Simulation summary

Crystal	Symmetry	System	Functional	Result
Sr₂CaO₃ (112̄2) surface	P3̄m1, #164	-	r²SCAN	γ_surf 1.27 J/m2
MgTa₂N₃	P6₃/mcm, #193	-	r²SCAN	average volume per atom 10.2 Å³ per atom
magnesium ditantalate (MgTa₂O₆)	P321, #150	(101̄0)-oriented surface	r²SCAN	γ_surf 1.33 J/m2
Ca2CoTaO6	P21/c	-	r2SCAN+U	computed band gap E_g 2.50 eV